Calculated properties

crystal  symmetry  method  result
CFK₃O₃  R3̄c  DFT-r2SCAN  mean on-site force constant Φii of K 49 N/m; mean on-site force constant Φii of C 845 N/m; mean on-site force constant Φii of O 348 N/m; mean on-site force constant Φii of F 61 N/m
ClLi₄N  R3̄m  DFT-r2SCAN  mean on-site force constant Φii of Li 70 N/m; mean on-site force constant Φii of N 155 N/m; mean on-site force constant Φii of Cl 49 N/m